Simulation summary

- orthorhombic Cs₄Au₄Se₂TeS in Imm2, with the lattice vectors of Rb₄Au₄Se₂TeS: PBEsol (remark: without LO-TO splitting) ω_max(Γ) 337 1/cm
- orthorhombic BaCu₂GeSe₄ in I222: r²SCAN mean atomic volume 26.1 Å3/atom